Computed values

compound  symmetry  system  expt.  theory  result
SiO2  P61  -  SiO2 (amorphous, fused quartz): Young's modulus = 73 GPa; SiO2 (amorphous, glass): shear modulus = 31 GPa  r²SCAN  shear modulus 38 GPa; Young's modulus 75 GPa
MnSbF7  C2/m  -  -  r2SCAN+rVV10  largest atomic moment 4.10 μB; magnetisation 0.00 T; lead of parallel spins over the best other order -3 meV per magnetic atom
orthorhombic BaBiF6  Cmme, orthorhombic  -  -  GGA-PBEsol  magnetic moment 0.00 μB per atom
tetragonal PbF4  I41/amd, tetragonal  -  -  r2SCAN+rVV10  bulk modulus 68 GPa
tetragonal ordered Cs0.5Rb0.5At  P4/mmm, tetragonal  -  -  HSE  calculated least direct gap 3.74 eV
monoclinic Cs2Ti2As2O  C2/m, monoclinic  double counting: fixed, kelvin: 600  -  PBEsol+DMFT at 600 K with a fixed double counting  magnetic ions' share of the states at the poorer edge of the gap by DMFT, taken as 0 if there is no gap or a wide band sets it 0.0 %
monoclinic TlCa2TaO6  P21/c, monoclinic  -  -  r2SCAN+rVV10  formation energy -2.74 eV per atom
KZn4TlSb4  I4  -  -  r²SCAN  magnetic moment 0.00 μB per atom